Within LAK on r²SCAN geometries, an O atom (bonded to 1 In and 2 Ga; 2.85 Å from the defect) at interstitial H (charge -1; as H on metal; nearest metals In at 1.8 Å, In at 2.0 Å, Ga at 3.0 Å, Ga at 3.0 Å and In at 3.1 Å) in amorphous InGaZnO4 (remark: such values missed their lab check; a learned potential made the glass; usually not the lowest form at this charge; includes a lasting rearrangement of the glass) is found to have a ¹⁷O C_Q of 4.90 MHz.